{"formula": "HfCuZn4", "sg": "P6/mmm", "case": "lattice parameters set to HfPdZn4 values", "xc": "r²SCAN", "density of states N(E) averaged over approximately E_F ± 0.2 eV [states/eV per atom]": 0.387, "ħω_p (directional average) [eV]": 5.795, "unscreened plasma energy in the basal plane [eV]": 5.025, "Drude plasma energy ħω_p along the c axis [eV]": 7.087, "mean ρ_0 × λ over crystal directions [10⁻¹⁶ Ω m²]": 11.07, "product of resistivity and electron mean free path in the ab plane [10⁻¹⁶ Ω m²]": 13.66}
{"formula": "Ni6InSb", "sg": "P-6m2", "xc": "DFT-LDA", "density of states N(E) averaged over approximately E_F ± 0.2 eV [states/eV per atom]": 0.683}
{"formula": "LaZn3Al", "sg": "I4mm", "xc": "HSE", "density of states N(E) averaged over approximately E_F ± 0.2 eV [states/eV per atom]": 0.346, "G_H [GPa]": 49.18, "E_Hill [GPa]": 119.5, "C11 [GPa]": 146.1, "C12 [GPa]": 19.60, "C13 [GPa]": 46.34}
{"formula": "MgGa2", "sg": "R-3m", "xc": "r²SCAN", "density of states N(E) averaged over approximately E_F ± 0.2 eV [states/eV per atom]": 0.453, "avg. Fermi velocity v_F [10⁵ m/s]": 9.271, "ħω_p (directional average) [eV]": 7.338, "unscreened plasma energy in the basal plane [eV]": 7.851, "Drude plasma energy ħω_p along the c axis [eV]": 6.186, "mean ρ_0 × λ over crystal directions [10⁻¹⁶ Ω m²]": 9.431}